| compound | space group | case | method | remark | result |
|---|---|---|---|---|---|
| ordered Hf0.5Zr0.5O2 | P4/mmm, #123 | P = 8 GPa | mBJ | - | computed minimum direct energy gap 4.711 eV |
| VOCl | - | sheet | rSCAN | - | magnetization M 0.67 Bohr magnetons per atom |
| Fe3GaB | Pm-3m, #221 | lattice parameters set to Fe3GaN values | WC | - | average DOS within approximately ±0.2 eV of the Fermi level 0.795 states/eV per atom; spin polarization P close to the Fermi level -51.12 %; maximum atom-resolved spin moment 1.363 μ_B |
| ZrTaC2 | Imma | - | MACE-MPA-0 (machine-learned potential) | - | ΔE relative to the R-3m configuration 20.82 meV/atom |
| CsKAs2F12 | P-1 | - | PBEsol | - | a 5.080 Å; b 5.085 Å; c lattice constant 10.31 Å; density 3.535 g/cm³; mean nearest-neighbour distance 1.909 Å |
| SrAl2ZrO6 | R32, #155 | P = 3 GPa | PBE | doubtful | harmonic average of the effective mass of holes over crystal directions 1.971 m_0 |
| WMo3Te8 | P-6m2 | - | r2SCAN+rVV10 | doubtful | harmonic average of the effective mass of holes over crystal directions 1.450 m_0 |
| CrWSb2 | P-3m1, #164 | - | PBE | - | computed energy band gap 0.00 eV |